Computed values

| Crystal | Space group | Method | Configurational energy (I-4m2 ordering taken as zero) [meV/atom] |
|---|---|---|---|
| Hg₃SeTe₂ | C222₁, #20 | DFT-PBEsol | -2.742 |